Simulation summary

Task: estimate the PET-OMat-S (machine-learned potential) result for MgZnSe2 (space group Pmc21) (1 + 1 superlattice).
Answer: bulk modulus 49 GPa